Computed values

Compound	Case	Functional	Remark	Result
Si(111) with a full layer of H, one on each top Si atom	etch step (*Si)GeCl3 + H(g) → *Si• + GeHCl3(g) (H• breaking the last Ge-Si back bond, from the Ge side), 1.15 nm^2 surface supercell	RPBE//r2SCAN+rVV10	not checked against measurements	adsorption energy before reaction (negative if bound) 0.06 eV; reaction energy (from the separated reactants to the separated products) -1.22 eV
amorphous HfO2 with 6.7 OH per nm²	etch step *Hf + *OH + HF(g) → *Hf-F + H2O(g) (HF turning OH into H2O), 1.19 nm² cell	r2SCAN+rVV10	not checked against measurements; one patch of a glass that a learned potential made	adsorption energy before reaction (negative if bound) -0.97 eV; reaction energy (from the separated reactants to the separated products, at the best site found) -0.75 eV
adsorbate-free α-Al2O3(0001)	etch step NF3(g) → F (on 1 Al) + NF2 (on 1 O) (NF3 breaking its N-F bond), 1.37 nm^2 surface supercell	HSE06-D3(BJ)//r2SCAN+rVV10	not checked against measurements	adsorption energy before reaction (negative if bound) -0.56 eV; reaction energy (from the separated reactants to the product) -1.86 eV
OH-terminated α-cristobalite SiO2(101), 4.9 single SiOH/nm²	reaction O-Hf(C5H5)(NMe2)2* + iPrOH → O-Hf(C5H5)(NMe2)(OiPr)* + HNMe2 (co-reactant's ligand exchange; following O-H* + HfCp(NMe2)3 → O-Hf(C5H5)(NMe2)2* + HNMe2; the grafted Hf is bonded to one O of the surface), periodic surface cell, 1.63 nm²	HSE06-D3(BJ)//r2SCAN+rVV10	not checked against measurements	adsorption energy before reaction (negative if bound) -0.95 eV; reaction energy (from the separated reactants to the separated products, at the best site found) -0.88 eV
silicon (001) with a three-layer germanium overlayer and a clean (2×1) surface	reaction Ge2H6(g) → GeH3* + GeH3* (dissociative adsorption; the two halves go to facing atoms of two dimer rows) at whichever two nearby dimer atoms give the lowest path (bare Ge and bare Ge), periodic surface cell, 2.36 nm²	r2SCAN+rVV10	not checked against measurements	adsorption energy before reaction (negative if bound) -0.60 eV; reaction energy (from the separated reactants to the product) -1.45 eV; reaction energy (from the separated reactants to the product, at the best site found) -1.94 eV
otherwise hydrogen-terminated 4H-SiC(0001) surface with steps one bilayer high	reaction SiCl2(g) → SiCl2* (addition to dangling bonds; the Si atom bridges the two sites) at two neighbouring atoms of a step's edge (bare C and bare C), periodic surface cell, 2.62 nm²	HSE06-D3(BJ)//r2SCAN+rVV10	not checked against measurements; one of the step's bonds has already formed; other bonds change too	adsorption energy before reaction (negative if bound) -2.73 eV
Ge(100)-(2×1), with one Cl on each dimer atom	etch step (*Ge)2(*GeCl)GeCl + HF(g) → (*Ge)2(*GeCl)GeF + HCl(g) (HF replacing Cl), 1.28 nm² cell	HSE06-D3(BJ)//r2SCAN+rVV10	not checked against measurements	adsorption energy before reaction (negative if bound) -0.23 eV; reaction energy (from the separated reactants to the separated products) 0.49 eV; reaction energy (from the separated reactants to the adsorbed products, before desorption) 0.33 eV; desorption energy of the gaseous product 0.16 eV
clean Ru(0001)	etch step SF6(g) → 3 F (each on 1 Ru) + SF3 (near the surface, with no covalent bond to it), where the SF3 is held as a cation (SF6 breaking its S-F bond), 1.01 nm^2 surface supercell	r2SCAN+rVV10	not checked against measurements	adsorption energy before reaction (negative if bound) -0.31 eV; reaction energy (from the separated reactants to the product) -2.72 eV
AlN (000-1) face covered with adsorbed hydrogen	reaction H(g) + H* → H2(g) (abstraction by a radical) at a surface N atom, H coverage of 3/4 monolayer, surface supercell of 1.00 nm²	r2SCAN+rVV10	not checked against measurements	adsorption energy before reaction (negative if bound) -0.07 eV; reaction energy (from the separated reactants to the separated products) 0.06 eV; reaction energy (from the separated reactants to the adsorbed products, before desorption) 0.00 eV; desorption energy of the gaseous product 0.06 eV
bare wz-ZnO(10-10)	ligand transfer O* + TiF4 → O-TiF3* + F*, which hands F to a top Zn atom (originally bonded to 3 O), 1.34 nm^2 surface supercell	r2SCAN+rVV10	not checked against measurements	adsorption energy before reaction (negative if bound) -2.48 eV
amorphous Si3N4 with NH2 and NH surface densities of 4.3 and 4.3 nm⁻²	etch step (*N)3Si(NH2) + H2O(g) → (*N)3Si(OH) + NH3(g) (H2O replacing NH2), Si site, reactant r(Si-N) = 1.72, 1.75, 1.77, 1.77 Å, rupture of the 1.72 Å bond, A_cell = 1.16 nm²	HSE06-D3(BJ)//r2SCAN+rVV10	not checked against measurements; one patch of a glass that a learned potential made; one site of one small amorphous model; the surface is metastable, as it has a lower form	adsorption energy before reaction (negative if bound) -0.71 eV
hydroxyl-terminated β-Ga2O3(010), 5.8 terminal OH and 5.8 bridging OH per nm²	reaction O-H* + ZnMe2 → O-ZnMe* + CH4 (first ligand exchange), periodic surface cell, 1.37 nm²	ωB97M-V//r2SCAN+rVV10	not checked against measurements	adsorption energy before reaction (negative if bound) -0.75 eV; reaction energy (from the separated reactants to the separated products) -1.99 eV; reaction energy (from the separated reactants to the adsorbed products, before desorption) -2.13 eV; desorption energy of the gaseous product 0.14 eV
clean amorphous InGaZnO4 surface	reaction GaMe3 → GaMe2* + Me* (dissociative adsorption), slab area 1.16 nm² per cell	rev-vdW-DF2//r2SCAN+rVV10	not checked against measurements; one patch of a glass that a learned potential made	adsorption energy before reaction (negative if bound) -1.36 eV; reaction energy (from the separated reactants to the product) -2.00 eV; reaction energy (from the separated reactants to the product, at the best site found) -2.51 eV
hydrogen-passivated (2×1) reconstruction of the germanium (001) surface, outside the reaction site	reaction SiH2Cl2(g) → SiH2Cl* + Cl* (dissociative adsorption; SiH2Cl goes to the Ge atom and Cl to the Sn atom) at the two atoms of one dimer (bare Ge and bare Sn), periodic surface cell, 2.56 nm²	r2SCAN+rVV10	not checked against measurements	adsorption energy before reaction (negative if bound) -0.44 eV; reaction energy (from the separated reactants to the product) -1.44 eV
bare (111)-oriented bixbyite In2O3 surface	etch step CF4(g) → CF3 (on 1 O) + F (on 2 In) (CF4 breaking its C-F bond), supercell cross-section 1.78 nm²	rev-vdW-DF2//r2SCAN+rVV10	not checked against measurements	adsorption energy before reaction (negative if bound) -0.23 eV; reaction energy (from the separated reactants to the product) -1.99 eV
hydroxylated monoclinic ZrO2(-111) with 4.5 bridging OH/nm²	reaction O-H* + Ti(NMe2)4 → O-Ti(NMe2)3* + HNMe2 (first ligand exchange), periodic surface cell, 1.33 nm²	HSE06-D3(BJ)//r2SCAN+rVV10	not checked against measurements	adsorption energy before reaction (negative if bound) -1.97 eV; reaction energy (from the separated reactants to the separated products) -1.99 eV; reaction energy (from the separated reactants to the separated products, at the best site found) -3.28 eV; reaction energy (from the separated reactants to the adsorbed products, before desorption) -2.02 eV; desorption energy of the gaseous product 0.03 eV